DFT results

Compound  Case  Theory  Remark  Shortest bond length Al-N [Å]  Longest bond length Al-N [Å]  Bond length Al-Cl (to the adsorbate) [Å]
clean AlN(10-10) surface  surface Al atom (bonded to 3 N, and to Cl of the adsorbate; 0.1 Å below the adsorbate-free surface's top heavy atom) beside reacted SiH2Cl2 (split into ClH2Si (on Al and N) and Cl (on Al)), surface concentration Γ = 1.08 nm⁻²  r2SCAN+rVV10  other products may be lower  1.77  1.88  2.28